DFT results

compound & symmetry & functional & formation enthalpy [eV per atom] & experiment \\
\hline
titanium dichloride (TiCl2) & P-3m1 & HSE06 & -1.83 & TiCl2 (CdI2 type, P-3m1): formation enthalpy = -123.2 kcal/mol (298 K) \\
AcCuSn & P42mc & r²SCAN & -0.60 & - \\
O6RuV2 & P21/c & r²SCAN & -2.16 & - \\
Ba3Ho4O9 & P-6 & r²SCAN & -3.40 & - \\
HgAlCrS4 & Imma & r²SCAN & -0.92 & - \\
cadmium diphosphide (CdP2) & I4122 & r2SCAN+rVV10 & -0.17 & - \\
Ga2LiNaTe4 & Amm2 & HSEsol & -0.64 & - \\
orthorhombic strontium stannate & Pnma & PBE & -2.20 & - \\
TeO2 & P42/mbc & HSE06 & -0.89 & TeO2 (P41212): formation enthalpy = -323.42 kJ/mol (298 K) \\
Al4CeGe2Ni & R-3m & r²SCAN & -0.55 & - \\
B5CSc3 & Cmcm & r²SCAN & -0.85 & - \\
lanthanum sulfide chloride (LaSCl) & Pnma & r²SCAN & -2.62 & - \\
Mg3O6Se & R3 & r²SCAN & -2.08 & - \\
Al2CrMoO6 & R3 & HSE06 & -2.51 & - \\
AgBiPo2 & Pnma & r2SCAN+rVV10 & -0.04 & - \\
FeO3Rb2 & Cmcm & r2SCAN+U & -1.54 & - \\
Hg3I4Te & P1 & HSE06 & -0.40 & - \\
C2CuN2Tl & P4/mmm & HSE06 & 0.32 & - \\
CLi4Mn2N4 & I4/mmm & r²SCAN & -0.64 & - \\
FeGeLiV & F-43m & PBE & -0.30 & - \\
lithium carbonate (Li2CO3) & C2 & r²SCAN & -1.95 & Li2CO3 (C2/c): formation enthalpy = -293.1 kcal/mol, or -2.118 eV/atom (298 K) \\
LaTe3Tl3 & R3c & r2SCAN+rVV10 & -0.87 & - \\
CrF6K2V & Fm-3m & r²SCAN & -2.97 & - \\
Pd2SbSn3 & P-4m2 & r²SCAN & -0.30 & - \\